{"formula": "dissociation of gaseous V(SiH3)3 into V(SiH3)2 and SiH3", "xc": "B2GP-PLYP-D3(BJ)//ωB97X-D3(BJ)", "remark": "not checked against measurements; spin-contaminated", "bond dissociation energy at 0 K [eV]": 1.54}
{"formula": "amorphous mixed oxide of indium, gallium and zinc in the atomic proportions 3:1:2", "case": "O atom (bonded to 3 Ga at 1.87 to 1.89 Å), pristine structure from quench run 7", "xc": "r²SCAN with semicore states", "remark": "such values missed their lab check; a learned potential made the glass", "quadrupole coupling C_Q of ¹⁷O [MHz]": 5.33}
{"formula": "Cl substituting for Al at the metastable form of the coincidence interface of Al3Sc(111) with N-terminated wurtzite AlN(000-1)", "case": "one solute atom per 1.16 nm², matched at 4:13 surface cells, rotated by 13.9°, AlN strained by 3.2% and 3.2%", "xc": "RPBE", "remark": "the same calculation in r2SCAN missed its lab check; an idealized interface, with no sites tried inside the AlN; the clean interface may be only metastable; the fracture surfaces are metastable; the conductor would break within itself first", "Rice-Wang change in the work of separation per solute atom (negative if embrittling) (solute on the Al3Sc fracture surface) [eV]": -2.33}
{"formula": "NO on Cu(111)", "xc": "rev-vdW-DF2", "remark": "this method missed its lab check on binding energies", "harmonic free energy of adsorption at 10 Pa (200 °C) [eV]": -0.06, "harmonic free energy of adsorption at 10 Pa (300 °C) [eV]": 0.18, "harmonic free energy of adsorption at 10 Pa (400 °C) [eV]": 0.42}
{"formula": "SiCl4 adsorbed on bare rutile SnO2(110)", "case": "coverage 0.78 per nm², intact", "xc": "r²SCAN+rVV10", "remark": "at best metastable, as a reacted form is lower in r2SCAN+rVV10", "shortest bond from adsorbate Cl to surface Sn [Å]": 2.91, "largest change in Si-Cl bond length on adsorption [Å]": -0.035}
{"formula": "bis(N,N'-diisopropylacetamidinato)iron adsorbed on hydroxylated α-Al2O3(0001), with 15.3 bridging OH per nm²", "case": "molecularly adsorbed at 0.73 per nm²", "xc": "r²SCAN+rVV10", "shortest nonbonded distance from adsorbate C to surface H [Å]": 2.39, "largest change in Fe-N bond length on adsorption [Å]": 0.017}
{"formula": "a 4-layer stack of BN in Ab Ca Ac Ca stacking", "case": "sites lettered from the bottom, anions in capitals", "xc": "rev-vdW-DF2 with spin-orbit coupling", "remark": "not checked against measurements", "mean electrostatic potential at layer 2's atoms minus layer 1's (from the bottom) [mV]": -105.0, "mean electrostatic potential at layer 3's atoms minus layer 2's (from the bottom) [mV]": -2.3, "mean electrostatic potential at layer 4's atoms minus layer 3's (from the bottom) [mV]": -28.5}
{"formula": "TiSi2", "sg": "Fddd", "case": "Nb_Ti, a < b < c", "xc": "r²SCAN + defect scattering theory", "remark": "not checked against measurements", "residual resistivity in the dilute limit (averaged over directions) [μΩ cm per at.%]": 1.88, "residual resistivity in the dilute limit (along a) [μΩ cm per at.%]": 1.81, "residual resistivity in the dilute limit (along b) [μΩ cm per at.%]": 1.78, "residual resistivity in the dilute limit (along c) [μΩ cm per at.%]": 2.06}
{"formula": "Si(100)-(2×1), with one NH2 and one H on each dimer, and every NH2 on the same side of the row", "case": "surface Si atom (bonded to N and 2 Si, and to F of the adsorbate; 1.6 Å below the adsorbate-free surface's top heavy atom) beside reacted F2 (split into 2 × F (on Si)), coverage 0.85 per nm²", "xc": "HSE06 ΔSCF on r²SCAN+rVV10 geometries", "remark": "other products may be lower", "core-level Si 2p3/2 binding energy (from the vacuum level of the adsorbate-free surface, calibrated to one measured line) [eV]": 104.96, "core-level Si 2p3/2 binding-energy shift (relative to the substrate's own line) [eV]": 1.60}
{"formula": "Ta(NH)F3(ads) → TaNF3(ads) + H(ads) on ε-TaN(10-11) (N termination)", "xc": "rev-vdW-DF2", "remark": "this method missed its lab check", "activation barrier from the adsorbed reactant [eV]": 0.85}
{"formula": "V2P", "sg": "Pnma", "case": "r2SCAN-optimized geometry with lattice parameters b < a < c", "xc": "DFT-HSE06", "product ρλ of resistivity and mean free path (constant mean free path, along a) [×10⁻¹⁶ Ω m²]": 11.1, "product ρλ of resistivity and mean free path (constant mean free path, along b) [×10⁻¹⁶ Ω m²]": 13.6, "product ρλ of resistivity and mean free path (constant mean free path, along c) [×10⁻¹⁶ Ω m²]": 14.6, "product ρλ of resistivity and mean free path (constant mean free path, from the conductivity's mean over directions) [×10⁻¹⁶ Ω m²]": 12.9}
{"formula": "second transition state in the aqueous cleavage of the Si-O bond of SiH3-OH by HF with H3O⁺", "case": "3 further explicit waters, etchant at 1 mol/L, its parts already together, associative path; at this point: Si-O breaks and H transfer", "xc": "B3LYP-D4/C-PCM", "Si-O distance (bond to the leaving group) [Å]": 2.368, "magnitude of the imaginary frequency [cm-1]": 334}
{"formula": "clean Ge(100)-p(2×2) surface with asymmetric dimers", "case": "C atom (in CH3AlCl; bonded to 3 H and Al) of reacted AlMe2Cl (split into CH3AlCl (on Ge) and CH3 (on Ge)), coverage = 0.78/nm2", "xc": "HSE06 ΔSCF on r²SCAN+rVV10 geometries", "remark": "not checked against measurements; other products may be lower", "core-level C 1s binding-energy shift (relative to C bonded to 3 H and Al in gaseous AlMe2Cl) [eV]": -2.20}
{"formula": "substitutional Ag on the Mo site in freestanding 2H-MoS2 monolayer", "xc": "DFT-HSE06", "remark": "a lower bound, as the guest's own compounds aren't counted; not checked against measurements", "formation energy when neutral (Mo-rich, with Ag from fcc Ag) [eV]": 7.56, "formation energy when neutral (S-rich, with Ag from fcc Ag) [eV]": 4.64}
{"formula": "vinyltrimethylsilane adsorbed on α-cristobalite SiO2(101) with 4.9 single silanols per nm²", "case": "coverage 0.61 per nm², intact", "xc": "r²SCAN+rVV10", "remark": "this method missed its lab check", "adsorption energy (negative if bound) [eV]": -0.62}
{"formula": "Cu2O(100) slab with 5.6 bridge-bonded OH per nm² (native Cu oxide model)", "case": "reaction [C2H5O]* + MoCl5 → Cl* + [C2H5O]MoCl4 at a full inhibitor layer of ethanol (bound by EtOH + OH* → C2H5O* + H2O; 5.6 per nm²), 1.43 nm² surface unit cell, gas-phase pressure of 10 Pa", "xc": "transition-state theory on optB88-vdW//r²SCAN+rVV10", "remark": "not checked against measurements; from a constrained structure, not a true saddle; with estimated vibrations", "log10 of the reaction probability per collision (400 °C)": -4.3}